- tetragonal HfNbN2 (#123): rSCAN (remark: doubtful: it includes the strain energy of another functional's geometry) formation energy per atom -1.53 eV/atom
- orthorhombic Zn6SeTe5 (#65): PET-MAD-S 1.6 (machine-learned potential) Hill shear modulus 30.21 GPa, E_Hill 76.17 GPa, Poisson's ratio (Hill) 0.261, longitudinal sound velocity vl (polycrystalline) 3.727 km/s, transverse acoustic velocity vT in polycrystalline form 2.120 km/s, Debye temperature (elastic) 247.3 K
- monoclinic ordered Hf0.5Ti0.5O2 (#4), under uniaxial strain of +1% in the [001] direction: PET-OMat-S (machine-learned potential) volume per atom 10.9 Å3/atom
- trigonal ScGe2SbTe5 (#156), biaxially strained by +3% in the (0001) plane, cell otherwise fixed: rev-vdW-DF2 hole eff. mass (directional harmonic avg.) 0.215 m_0, elastic strain energy 15.32 meV per atom, ⟨σ∥⟩ (tension positive) 2.654 GPa
- tetragonal SrPbSn2O6 (#121): vdW-DF2 calculated lowest direct band-gap energy E_dir 1.869 eV
- orthorhombic SnSi2 (#44), applied [010]–[001] shear of +3.38%: PBE (remark: doubtful: the gap is so narrow that the bands may be inverted) hole eff. mass (directional harmonic avg.) 0.122 m_0
- rhombohedral BaSrTi2O6 (#160), (0001) in-plane biaxial strain of -2%: rigid-ion Morse (force field) (remark: doubtful) volume per atom 12.1 Å3/atom
- cubic Cs3HoBr6 (#225): SevenNet-l3i5 (machine-learned potential) volume per atom 47.7 Å3/atom
- orthorhombic Sr2HfTiO6 (#25), (001) in-plane biaxial strain of -3%: r2SCAN distance from Sr to its farthest first-shell neighbor 3.215 Å, strain perpendicular to the (001) plane 3.626 %
- Al2AsSb (F-43m): HSE06 calculated band gap 1.24 eV
- rhombohedral ordered Sn0.2Si0.3Ge0.5 (#160), under uniaxial strain of +0.75% in the [0001] direction: HSE06 (remark: doubtful: the step to a band edge, which was taken from another method's bands, may not hold here) calculated band gap 0.00 eV
- tetragonal MgHgZn2Te4 (#115): PBE Debye temperature (elastic) 180.4 K